{"formula": "the aqueous equilibrium [ZnF(H2O)5]⁺ + F⁻ ⇌ [ZnF2(H2O)4] + H2O", "xc": "ωB97M-V/SMD//B3LYP-D4 with no outer waters", "remark": "this method missed its lab check; the method's mean absolute error on like measurements is 8.1 log units", "lg K for complex formation at 25 °C": 11.4, "standard Gibbs free energy of reaction at 25 °C [kJ mol⁻¹]": -64.9}
{"formula": "the aqueous equilibrium [Co(H2O)6]³⁺ + NO3⁻ ⇌ [Co(NO3)(H2O)5]²⁺ + H2O", "case": "ligand, in any protonation state: nitrate", "xc": "ωB97M-V/SMD//B3LYP-D4 with 12 explicit outer waters plus a DLPNO-CCSD(T) correction found without them", "remark": "the same calculation in ωB97M-V/SMD missed its lab check; the method's mean absolute error on like measurements is 2.3 log units", "lg K for complex formation at 25 °C": 3.5}
{"formula": "CHN4⁻ binding to [Ga(H2O)6]³⁺ in water (giving [Ga(CHN4)(H2O)5]²⁺ + H2O)", "case": "ligand, in any protonation state: tetrazolate", "xc": "PBE0-D3(BJ)/SMD//B3LYP-D4 with no outer waters", "remark": "the same calculation in ωB97M-V/SMD missed its lab check; the method's mean absolute error on like measurements is 8.8 log units", "lg K for complex formation at 25 °C": 10.3}
{"formula": "CH3O3S⁻ binding to [Ga(H2O)6]³⁺ in water (giving [Ga(CH3O3S)(H2O)5]²⁺ + H2O)", "case": "ligand, in any protonation state: methanesulfonate", "xc": "PBE0-D3(BJ)/SMD//B3LYP-D4 with no outer waters", "remark": "the same calculation in ωB97M-V/SMD missed its lab check; the method's mean absolute error on like measurements is 8.8 log units", "lg K for complex formation at 25 °C": 5.3}